Within TASK on r²SCAN geometries, ZnO (space group P6_3mc) doped with 5.9×10²⁰ cm⁻³ of Br replacing 1.39% of the O atoms (non-SOC calculation, ordered array of neutral impurities, host at its undoped r2SCAN lattice constants) (remark: not checked against measurements) is found to have an electron Fermi energy (EF − Ec) from the unperturbed host band structure at the same carrier concentration of 0.789 eV and a DOS(EF) of the pristine host under equivalent rigid-band electron doping of 1.4e+21 per eV per cm³.